First-principles data

1. ordered Cs₀.₇₅Rb₀.₂₅Br [Cmmm]: PET-OMAD-S+D3(BJ) (machine-learned potential) bulk modulus B_0 15 GPa
2. Mo₈W₂NbTa [P-1], +2.4% equibiaxial strain in (100), other strain components zero: HSE06 D(E) averaged from about 0.4 eV below to about 0.4 eV above E_F 0.388 states/eV per atom, energy difference ΔE with respect to the unstrained lattice 34.74 meV per atom, mean in-plane stress σ_∥ (positive = tensile) 13.76 GPa
3. BSiPN₄ [R3], under biaxial strain of +1.5% in the (10-10) plane: r2SCAN energy difference ΔE with respect to the unstrained lattice 7.819 meV per atom, mean in-plane stress σ_∥ (positive = tensile) 7.019 GPa
4. Pt₂TiSe₆ [P-3m1], P = 4 GPa: rev-vdW-DF2 volume 20.2 A^3/atom
5. Pb₂HgCl₄ [C2/m], constrained to the HgPb₂Br₄ lattice: r2SCAN computed direct band gap 2.571 eV
6. PbHgCuAgTe₄ [I-4]: PET-OMat-S (machine-learned potential) bulk modulus B_0 38 GPa
7. BaSrAl4O8 [P-31m]: EV93 computed direct band gap 5.171 eV
8. ordered Si₀.₅Ge₀.₅O₂ [Pnc2]: LDA computed direct band gap 3.247 eV